Calculated properties

According to PBEsol, wurtzite CdSe (P63mc) (+2% uniaxial strain along [0001]) has a lattice constant a of 4.269 Å, a lattice constant c of 7.152 Å, a density of 5.631 g/cm³, a mean distance to the nearest neighbour of 2.634 Å, a shortest distance from Cd to its first shell of neighbours of 2.634 Å and a longest distance from Cd to its first shell of neighbours of 2.648 Å. In experiments on unstrained CdSe (wurtzite, P63mc), a = 4.299, c = 7.011 Å and the density is 5.63 g/cm³.
At the r2SCAN level, an ultrathin sheet of dibismuth triselenide shows a lattice constant a of 4.156 Å, a mean distance to the nearest neighbour of 2.903 Å and a height between the outermost atoms of 6.995 Å.